Calculations on CaGe3 [#139] with r2SCAN meta-GGA yield a Ge–Ge nearest-neighbor distance of 2.55 Å and a shortest Ca–Ge distance of 3.10 Å. Calculations on MnSrF5 [#15] with r²SCAN+U yield a stiffness matrix element C11 of 130 GPa, a stiffness matrix element C12 of 26.8 GPa, a stiffness matrix element C13 of 51.3 GPa, a stiffness matrix element C22 of 110 GPa, a stiffness matrix element C23 of 57.4 GPa and a stiffness matrix element C33 of 84.7 GPa. Calculations on Ga2InAuBa [#44] with r2SCAN meta-GGA yield a shortest Au–Ga distance of 2.61 Å, a shortest Au–In distance of 2.78 Å and a shortest Ba–Ga distance of 3.49 Å. Calculations on AlPd4MgSc2 [#123] with r2SCAN meta-GGA yield a Sc 3d partial density of states at the Fermi level per eV per Sc atom of 0.77, a Pd 4d partial density of states at the Fermi level per eV per Pd atom of 0.20 and an Al 3p partial density of states at the Fermi level per eV per Al atom of 0.53. Calculations on RuRbTeO6 [#149] with r2SCAN meta-GGA yield an in-plane electron effective mass m*_ab of 1.9 m_e and a c-axis electron effective mass of 48 m_e. Calculations on NbSeI [#160] with r²SCAN+rVV10 yield an average QTAIM atomic volume of Nb of 14.9 Å³, an average QTAIM atomic volume of Se of 28.6 Å³ and an average QTAIM atomic volume of I of 36.0 Å³. Calculations on Ga2Nb3TiN2 [#156] with r2SCAN meta-GGA yield a volume per atom of 14 A^3/atom. Calculations on SrCrAs2O8 [#12] with r²SCAN+U yield an average Bader charge of Sr of 1.72 e, an average Bader charge of Cr of 2.16 e, an average Bader charge of As of 2.83 e and an average Bader charge of O of -1.19 e. Calculations on AlRhRuMn [#216] with r2SCAN meta-GGA yield an interband ε_2 at 0.5 eV of 41, an interband ε_2 at 0.75 eV of 21, an interband ε_2 at 1 eV of 37, an interband ε_2 at 1.25 eV of 34, an interband ε_2 at 1.5 eV of 33 and an interband ε_2 at 2 eV of 23. Calculations on Cu2Al3 [P-3m1] with r2SCAN meta-GGA yield a stiffness matrix element C11 of 216 GPa, a stiffness matrix element C12 of 88.2 GPa, a stiffness matrix element C13 of 47.4 GPa, a stiffness matrix element C33 of 264 GPa, a stiffness matrix element C44 of 62.1 GPa and a stiffness matrix element C14 of -25.7 GPa. With r2SCAN meta-GGA, we obtain for Nb4Rh5Bi5 [I-4] an electron density-of-states effective mass of 1.6 m_e, an effective density of states in the conduction band at room temperature of 5.2e+19 per cm³, an E_CB2 − E_CB1 of 0.16 eV, an effective hole mass of 1.4 m_e, a valence band DOS mass of 3.9 m_e and a valence band effective density of states N_v at room temperature of 1.9e+20 per cm³. With r²SCAN+rVV10, we obtain for ordered GeTe0.5Se0.25S0.25 [#42] a Fermi-level density of states g(E_F) in the presence of SOC of 0.004 per eV per atom. With r2SCAN meta-GGA, we obtain for BaRh(SO4)2 [P-1] a conduction-band effective mass at 24° from the a axis of 3.3 m_e, an effective mass of electrons at an angle of 16° to [11−1] of 8.5 m_e and an effective mass of electrons at an angle of 23° to [1−1−1] of 38 m_e. Calculations on PdFe2Hf3 [#123] with r2SCAN meta-GGA yield an interband ε_2 at 3 eV of 14 and an interband ε_2 at 5 eV of 11. With r2SCAN meta-GGA, we obtain for Hf3GeP2 [#71] a Drude plasma frequency of 5.30 eV, a root mean square (RMS) electron velocity on the Fermi surface of 7.51 ×10⁵ m/s, a ρ·λ of 13.7 ×10⁻¹⁶ Ω m², a smallest principal plasma frequency of 4.67 eV, a plasma frequency along the direction where it is highest of 5.89 eV and a ρλ along the most favorable axis of 11.8 ×10⁻¹⁶ Ω m². With r2SCAN meta-GGA, we obtain for La2Pt3AgSn4 [P-4m2] a computed VBM–CBM gap of 0.0 eV.